DFT results

When B2 RhAl (-2% uniaxial strain along [110]) is calculated with r2SCAN+D3(BJ), the density of states N(E) averaged over approximately E_F ± 0.2 eV is 0.267 states/eV per atom, the average Fermi velocity is 5.767 10⁵ m/s, the E_strain is 5.160 meV/atom and the axial stress under uniaxial loading (tensile positive) is -6.258 GPa.

When CaHfPt2 (No. 123) is calculated with r2SCAN+rVV10, the density of states N(E) averaged over approximately E_F ± 0.2 eV is 0.501 states/eV per atom and the average Fermi velocity is 6.105 10⁵ m/s.